Calculated properties

Formula & System & Method & Remark & Result \\
\hline
isolated system of one neutral aluminum atom and one neutral scandium atom & energetically lowest electronic state obtained & scalar-relativistic r²SCAN & - & excitation energy from the lowest to the next electron configuration found at 1.6 Å 0.47 eV; excitation energy from the lowest to the next electron configuration found at 1.8 Å 0.03 eV; excitation energy from the lowest to the next electron configuration found at 2 Å 0.03 eV; excitation energy from the lowest to the next electron configuration found at 2.2 Å 0.15 eV; excitation energy from the lowest to the next electron configuration found at 2.4 Å 0.03 eV \\
CH₃CC adsorbed on the Si/Ti-terminated Ti₅Si₃(0001) surface & - & rev-vdW-DF2 & the program warned about an electronic state & net Bader charge of the adsorbate -1.88 e; work function change upon adsorption at one adsorbate per 1.44 nm² -0.08 eV; ω_max of the adsorbate (harmonic) 2995 cm-1 \\